DFT results

HSE06 on r2SCAN geometries gives an O atom (bonded to 2 In and 1 Zn; 3.93 Å from the defect) at an O vacancy (charge +2; the missing O was bonded to 3 In; nearest metals In at 2.1 Å, In at 2.2 Å, In at 2.2 Å, Zn at 3.0 Å and In at 3.2 Å) in InGaZnO₄ (amorphous) (remark: such values missed their lab check; a learned potential made the glass) a ¹⁷O quadrupolar coupling constant C_Q of 2.99 MHz.